First-principles data

Calculations on Hf on In's site next to interstitial F in bixbyite In2O3 [Ia-3] (charge +1, spin 1/2, on the In site with 6 O at a mean 2.19 Å, about C1 symmetry, nucleus: In with 6 O at 2.11 to 2.24 Å, 4.61 Å from the atom with the most spin) with DFT-HSE06 (remark: a lower, rearranged state exists; the isotropic part lacks core polarization) yield an A_iso(¹¹⁵In) of -25.0 MHz and an axial component of the ¹¹⁵In hyperfine tensor, (A∥ − a_iso)/2 of 1.29 MHz.